Calculated properties

Calculations on BiSn2Sr5 (I4/mcm) with r2SCAN yield an E_hull of 0.0 meV/atom, an atomization energy per atom of 3.10 eV atom⁻¹, a mass density of 4.86 g/cm3 and a formation energy per atom including spin-orbit coupling of -0.870 eV atom⁻¹. Calculations on FeDy6Te2 (P-62m) with r2SCAN+rVV10 yield an E_hull of 3 meV/atom. Calculations on In8Zn (I4/mmm) with r2SCAN yield an E_hull of 63 meV/atom. With r2SCAN+rVV10, we obtain for Bi4U3 (I-43d) an E_hull of 18 meV/atom. Calculations on CaIn4 (C2/m) with r2SCAN yield an E_hull of 15 meV/atom. Calculations on GaIn3 (P4/mmm) with r2SCAN yield an E_hull of 72 meV/atom. Calculations on In4Cu (P4/mmm) with r2SCAN yield an E_hull of 34 meV/atom. Calculations on Mn2NbTa (P4/mmm) with r2SCAN yield an E_hull of 32 meV/atom. Calculations on Au2PdY8 (C2/m) with r2SCAN yield an E_hull of 59 meV/atom, a density of states at the Fermi energy of 0.76 per eV per atom and an unrenormalised electronic heat capacity coefficient of 19.6 mJ/(mol K²). With r2SCAN, we obtain for Sn5In12Mg2 (C2/m) an E_hull of 92 meV/atom. With r2SCAN+U+rVV10, we obtain for V6O5F19 (P1) an E_hull of 15 meV/atom. Calculations on CrGeOS (P1) with r2SCAN yield an E_hull of 375 meV/atom, an atomization energy per atom of 4.22 eV atom⁻¹ and a mass density of 4.07 g/cm3.